{"formula": "cubic Ca3 N1 P1", "sg": "Pm-3m, No. 221", "xc": "r²SCAN", "formation energy [eV/atom]": -1.22}
{"formula": "monoclinic yttrium pentaphosphide (YP5)", "sg": "P21/m, No. 11", "case": "neutral vacant Y site (Va_Y), Y-rich", "xc": "r²SCAN", "unrelaxed formation energy [eV]": 7.41}
{"formula": "Zn4TeSe3", "sg": "R3m", "case": "Dy on Zn's site, site 3a at 0 0 0.75, in the growth that favours it most", "xc": "r2SCAN+rVV10 with HSE06 band edges", "formation energy with Fermi level at valence band top (charge +1) [eV]": 0.66, "formation energy with Fermi level at valence band top (charge 0) [eV]": 2.15, "formation energy with Fermi level at valence band top (charge -1) [eV]": 4.18}
{"formula": "ZB indium phosphide", "case": "substitutional Mg impurity at the In site complexed with a substitutional Be impurity at the In site (Mg_In–Be_In)", "xc": "HSE06", "binding energy (positive if they attract) (Fermi level at the valence band's top) [eV]": 0.31, "binding energy (positive if they attract) (Fermi level at mid-gap) [eV]": -0.29, "binding energy (positive if they attract) (Fermi level at the conduction band's bottom) [eV]": -0.29, "binding energy (positive if they attract) (between neutral defects) [eV]": 0.31}
{"formula": "InF", "sg": "P4/nmm", "case": "(001) surface, ending in In over 2 F", "xc": "r2SCAN+rVV10", "cleavage energy [meV/Å²]": 31.6, "tensile surface stress averaged over directions [N/m]": 0.0}
{"formula": "orthorhombic Cu1 Ga4 Ni1 Sc2 (001) surface", "sg": "Amm2, No. 38", "case": "top layer Sc, then 2 Ga and Ni", "xc": "r²SCAN", "work function [eV]": 3.43}
{"formula": "orthorhombic potassium oxopentachlororhenate(V) (K2ReOCl5)", "sg": "Pnma, No. 62", "case": "(011)-oriented surface, top layer KCl, then Cl and O, from the bulk band edges", "xc": "r2SCAN+rVV10", "ionization energy [eV]": 5.16}
{"formula": "cubic europium hexaboride (EuB6)", "sg": "Pm-3m, No. 221", "case": "(100)-oriented surface, top layer a half layer of Eu, then B", "xc": "r²SCAN", "tensile surface stress averaged over directions [N/m]": -1.2}
{"formula": "tetragonal Cu1 In1 Mg2 S4", "sg": "I-42m, No. 121", "case": "vacant In site (Va_In)", "xc": "HSE06", "remark": "further charges may be stable", "transition level above valence band (+2/+1) [eV]": 0.21, "transition level below conduction band (+2/+1) [eV]": 2.19, "transition level above valence band (+1/-1) [eV]": 0.76, "transition level below conduction band (+1/-1) [eV]": 1.64, "transition level above valence band (-1/-2) [eV]": 1.44, "transition level below conduction band (-1/-2) [eV]": 0.97}
{"formula": "monoclinic ordered Hf0.5Zr0.5O2", "sg": "Pc, No. 7", "case": "substitutional Ga impurity at the Hf site complexed with a substitutional Ga impurity at the Hf site (Ga_Hf–Ga_Hf), an ordered alloy", "xc": "HSE06", "remark": "the host may rearrange around Ga_Hf–Ga_Hf(+1); a lower state of Ga_Hf–Ga_Hf(+1) may be missing; the host may rearrange around Ga_Hf(+1)", "binding energy (positive if they attract) (Ga_Hf(0) + Ga_Hf(+1) → Ga_Hf–Ga_Hf(+1)) [eV]": 1.70}
{"formula": "rhombohedral Cd1 Ga4 Sb4 Se1", "sg": "R3m, No. 160", "case": "substitutional Mg impurity at the Ga site (Mg_Ga), site 3a at 0 0 0.4, in the growth that favours it most", "xc": "r2SCAN+rVV10 with HSE06 band edges", "formation energy with Fermi level in mid gap [eV]": 0.77}
{"formula": "monoclinic As1 Cd1 Ge1 P1", "sg": "Cc, No. 9", "case": "substitutional Al impurity at the Ge site (Al_Ge), in the growth that favours it most", "xc": "r2SCAN with HSE06 band edges", "formation energy with Fermi level in mid gap [eV]": 0.33}
{"formula": "trigonal Ba1 Ca2 Se3 (10-11) surface", "sg": "P-3m1, No. 164", "case": "top layer a half layer of Ba, then Se, from the bulk band edges", "xc": "HSE06", "ionization energy [eV]": 4.47}
{"formula": "chalcopyrite copper aluminum disulfide", "case": "substitutional Gd impurity at the Cu site (Gd_Cu), in the growth that favours it most", "xc": "r2SCAN with HSE06 band edges", "remark": "further charges may be stable", "formation energy with Fermi level at valence band top (charge -4) [eV]": 16.93}
{"formula": "tetragonal Al1 Nb2 (110) surface", "sg": "P42/mnm, No. 136", "case": "top layer a half layer of Al, then Nb and, on the other side, top layer a half layer of Al, then Nb6Al2", "xc": "r²SCAN", "mean surface energy [J/m²]": 2.29, "mean tensile surface stress averaged over directions [N/m]": 1.7}
{"formula": "trigonal Cr1 O6 Te1 Y1 (0001) surface", "sg": "P-31c, No. 163", "case": "top layer a half layer of Y, then 3 O", "xc": "r2SCAN+U", "filled surface states above valence top [eV]": 0.84, "tensile surface stress averaged over directions [N/m]": -4.6}